First-principles data

HfZrTi6Mn4 (I4/mmm) was studied in DFT (r2SCAN), where its calculated band gap equals 0.00 eV.
ordered BaMgAl0.25Ga0.75 (I4mm) (-1.5% uniaxial deformation along [110]) was studied in hybrid DFT (HSE06), where its calculated band gap equals 0.00 eV.
Within hybrid DFT (HSE06), manganese aluminum (P4/mmm) (ferromagnetic alignment) is found to have a calculated band gap of 0.00 eV.
FeGe2C6P6 (P-31m) was studied in hybrid DFT (HSE06), where its calculated band gap equals 1.28 eV.
CuSnBi (R-3m) (6 GPa) was studied in hybrid DFT (HSE06), where its calculated band gap equals 0.00 eV.
CH4N2O (Pnma) was studied in DD-RSH-CAM, where its calculated band gap equals 9.44 eV.
URu3B2 (P6/mmm) was studied in MS-B86bl, where its calculated band gap equals 0.00 eV.
Within DD-RSH-CAM, C5H5Cl3Ti (P2_1/m) (1 GPa) is found to have a calculated band gap of 5.44 eV.
Pb4Si3 (R3m) (in the Sn4Si3 lattice) was studied in DFT-PBEsol, where its calculated band gap equals 0.00 eV.
Within hybrid DFT (HSE06), Lu3InO6 (R-3) is found to have a calculated band gap of 4.88 eV.
C10H8As3O6Ta (C2) was studied in r2SCAN+rVV10, where its calculated band gap equals 1.77 eV.
Within DFT (LDA), Nb7Cr (I4/mmm) is found to have a calculated band gap of 0.00 eV.